First-principles data

- Fe4Co3 (R-3m): PBEsol incompressibility 221 GPa